Calculated properties

Ta₃Nb₄ in I4/mmm, (110) slab, 4.6 Å film by r2SCAN => work function Φ 4.50 eV
SrInSn₄ in Immm, (010) slab, 14.0 Å film by MS-PBEl => work function Φ 3.90 eV
CuZnAs in P3̄m1, (0001) slab, 7.2 Å film by MVS => work function Φ 5.39 eV
Y₃Au₂Ga in P4/mmm, (110) slab, 7.5 Å film by HSE06 => work function Φ 3.49 eV
PtAg₂ in P2/m, (100) slab, 13.8 Å film by PBEsol => work function Φ 4.94 eV
IrRhCoCu in P3m1, (112̄0) slab, 6.6 Å film by optB88-vdW => work function Φ 4.49 eV
KRuO₃ in R3̄m, (101̄1) slab, 8.9 Å film by r2SCAN => work function Φ 3.20 eV
CaRh2Ge2 in P4/nmm, (100) surface, 4.2 Å film by r2SCAN => work function Φ 3.96 eV